Calculated properties

PET-OMAD-S (machine-learned potential) gives Na3Ag3As2 (No. 166) (+3.6% uniaxial deformation along [1-100]) a V/N of 22.9 Å^3/atom.

BLYP predicts that Mg2Hg3Zn2Se7 (No. 160) (remark: doubtful: it includes the strain energy of another functional's geometry) has an E_f of -0.74 eV atom⁻¹.

MACE-MPA-0 (machine-learned potential) predicts that Pd3PtTe6 (No. 160) has a shear modulus (VRH average) of 14.83 GPa, a Hill-averaged Young's modulus of 39.74 GPa, an elastic constant C11 of 82.34 GPa, an elastic constant C12 of 48.90 GPa, an elastic constant C13 of 26.31 GPa and an elastic constant C33 of 41.58 GPa.

HSE12s predicts that Na8SF6 (No. 148) (in the Ag8SF6 lattice) has a calculated lowest direct band-gap energy E_dir of 4.149 eV.